Calculated properties

formula & system & method & remark & result \\
\hline
aqueous conversion of [Zr(C2H3O2)(OH)(H2O)5]²⁺ (dodecahedral, singlet, ligand bound by 2 carboxyl O) to [Zr(C2H3O2)(OH)(H2O)6]²⁺ (square antiprismatic, singlet, ligand bound by 1 carboxyl O) & balanced by liquid water; ligand, in any protonation state: acetate & ωB97M-V/SMD//B3LYP-D4 with 12 explicit outer waters and a learned potential's vibrations & not checked against measurements; unsure by about 10 kJ/mol & standard Gibbs energy change at 25 °C 14.0 kJ/mol \\
amorphous HfO$_{2}$ surface at a coverage of 6.7 OH per nm² & N atom (bonded to 2 C and Mo; accepting an H bond from O) of intact adsorbed Mo(NMe2)4, adsorption density 0.84 nm⁻² & PBEsol ΔSCF on r2SCAN+rVV10 geometries & not checked against measurements; one small patch, and a learned potential made the glass; a lower magnetic state wasn't used; at best metastable, as a reacted form is lower & N 1s chemical shift of binding energy relative to N bonded to 2 C and Mo in free-molecule Mo(NMe2)4 -0.88 eV \\